First-principles data

We ran HSE06 hybrid DFT on a neutral molybdenum-on-chromium antisite defect (Mo_Cr) in rhombohedral Mo7Cr (space group R-3m) (supercell size: 32 atoms, chemical potential limit: Cr-rich) (remark: doubtful: it includes the strain energy of another functional's geometry) and found that its E_f is -1.64 eV.
When nitrogen-site sulfur (S_N) in orthorhombic GaAlNP (space group Pmc21) (1 out of 8) is calculated with HSE06 hybrid DFT (remark: doubtful: it includes the strain energy of another functional's geometry), the substitutional energy is 0.49 eV.
When the neutral copper vacancy (V_Cu) (site 2 of 11) in monoclinic Cu11Sb3 (space group Pm) (supercell of 28 atoms) is calculated with r2SCAN meta-GGA, the average DOS within approximately ±0.4 eV of the Fermi level is 0.260 states/eV per atom.
When barium-site cesium (Cs_Ba) (site 1 of 2) in rhombohedral KBa2TlI6 (space group R3) (1 out of 8) is calculated with r2SCAN meta-GGA, the cell spin magnetic moment is 1 Bohr magnetons and the largest local magnetic moment (spin contribution) is 0.230 Bohr magnetons.
When the (010) surface of LiVTiSe4 (space group Cm) (3.5 Å film) is calculated with DFT (PBEsol), the electron affinity (EA) is 5.21 eV.
We ran HLE17 on a sheet of orthorhombic CrSeI (space group Pmmn) (1L) and found that its total magnetic moment per atom is 1.00 μB per atom.
When gallium-site cadmium (Cd_Ga) in TlSe-type InGaTe2 (1 out of 8) is calculated with PET-OMat-S (machine-learned potential), the substitutional energy is 0.27 eV.
We ran optB88-vdW on orthorhombic Ga4P2AsSb (space group P2221) and found that its calculated widest gap in the density of states around E_F is 0.443 eV and its calculated HOMO-LUMO gap is 0.443 eV.